DFT results

We ran DFT-r2SCAN on calcium gold phosphide (Ca3Au4P2) (C2/m) and found that its shortest Au–P distance is 2.44 Å, its shortest Ca–Au distance is 3.09 Å and its shortest Ca–P distance is 3.09 Å. When europium carbide (EuC10) (Im-3) is calculated with DFT-r2SCAN, the NN C–C separation is 1.42 Å and the shortest Eu–C distance is 2.97 Å. We ran DFT-r2SCAN on rubidium potassium scandium sulfide (RbKSc2S4) (P-6m2) and found that its shortest Sc–S distance is 2.62 Å, its shortest K–S distance is 3.15 Å and its shortest Rb–S distance is 3.27 Å. When Li2CuBrCl2 (Cmc2_1) is calculated with DFT-r2SCAN, the shortest Cu–Cl distance is 2.33 Å, the shortest Li–Cl distance is 2.37 Å and the shortest Cu–Br distance is 2.45 Å. We ran r²SCAN+U on strontium lanthanum iron oxide (Sr3LaFe4O12) (Im-3m) and found that its shortest Fe–O distance is 1.94 Å, its shortest La–O distance is 2.70 Å and its shortest Sr–O distance is 2.74 Å. We ran DFT-r2SCAN on the Ti-Ir-Sn compound TiIrSn (F-43m) and found that its shortest Ir–Sn distance is 2.67 Å and its shortest Ti–Ir distance is 2.67 Å. When quadruple perovskite CaCu3Mn4O12 (Im-3) is calculated with r²SCAN+U, the shortest Mn–O distance is 1.90 Å, the shortest Cu–O distance is 1.93 Å and the shortest Ca–O distance is 2.54 Å. We ran r²SCAN+rVV10 on C15H18ClIN2O2Pt (P-1) and found that its shortest H–C distance is 1.08 Å, its shortest C–O distance is 1.22 Å, its shortest N–C distance is 1.33 Å, its shortest N–Pt distance is 2.03 Å, its shortest Pt–Cl distance is 2.32 Å and its shortest Pt–I distance is 2.79 Å. We ran DFT-r2SCAN on thorium nickel silicide (Th3Ni4Si4) (Immm) and found that its shortest Ni–Si distance is 2.30 Å and its shortest Th–Ni distance is 3.02 Å. When titanium aluminum silicide (Ti12Al3Si) (Pmmm) is calculated with DFT-r2SCAN, the NN Ti–Ti separation is 2.51 Å, the shortest Ti–Si distance is 2.79 Å and the shortest Ti–Al distance is 2.83 Å. We ran DFT-r2SCAN on strontium rhodium antimonide (Sr2Rh3Sb2) (C2/m) and found that its shortest Rh–Sb distance is 2.57 Å and its shortest Sr–Rh distance is 3.22 Å. When the Fe-Au-Al compound Fe3AuAl4 (P4/mmm) is calculated with DFT-r2SCAN, the shortest Fe–Al distance is 2.47 Å and the shortest Au–Al distance is 2.69 Å. We ran DFT-r2SCAN on the Hf-V-Mn compound HfV4Mn5 (P4/mmm) and found that its shortest V–Mn distance is 2.55 Å and its shortest Hf–Mn distance is 2.90 Å. When sodium bromide (NaBr11) (P-1) is calculated with r²SCAN+rVV10, the NN Br–Br separation is 2.38 Å and the shortest Na–Br distance is 2.89 Å. When divanadium pentoxide (Pbam) is calculated with DFT-r2SCAN, the shortest V–O distance is 1.61 Å. When Cs3Ge2BO7 (C2/c) is calculated with DFT-r2SCAN, the shortest B–O distance is 1.48 Å, the shortest Ge–O distance is 1.71 Å and the shortest Cs–O distance is 3.01 Å. When La4AuGaO (Cmcm) is calculated with DFT-r2SCAN, the shortest La–O distance is 2.50 Å, the shortest La–Au distance is 2.84 Å and the shortest La–Ga distance is 2.98 Å. We ran DFT-r2SCAN on Mg2TaAlB8 (P6/mmm) and found that its NN B–B separation is 1.75 Å, its shortest Al–B distance is 2.36 Å, its shortest Ta–B distance is 2.44 Å and its shortest Mg–B distance is 2.49 Å. We ran r²SCAN+rVV10 on strontium bismuth gold selenide (SrBiAuSe3) (P2_1/m) and found that its shortest Au–Se distance is 2.59 Å, its shortest Bi–Se distance is 2.74 Å and its shortest Sr–Se distance is 3.11 Å. When ordered Mg0.5Zn0.5Te (Pmc2_1) is calculated with r²SCAN+rVV10, the shortest Zn–Te distance is 2.64 Å and the shortest Mg–Te distance is 2.77 Å. When rubidium potassium thallium chloride (Rb2KTlCl4) (P2/m) is calculated with r²SCAN+rVV10, the shortest K–Cl distance is 3.15 Å, the shortest Tl–Cl distance is 3.19 Å and the shortest Rb–Cl distance is 3.23 Å. We ran DFT-r2SCAN on the Ce-Zn compound Ce2Zn17 (R-3m) and found that its NN Zn–Zn separation is 2.56 Å and its shortest Ce–Zn distance is 3.12 Å. We ran DFT-r2SCAN on ordered W0.25Mo0.75 (P2/m) and found that its NN Mo–Mo separation is 2.73 Å and its shortest W–Mo distance is 2.73 Å. We ran r²SCAN+rVV10 on Ag3ZrI2Cl6 (C2/m) and found that its shortest Zr–Cl distance is 2.46 Å and its shortest Ag–I distance is 2.76 Å.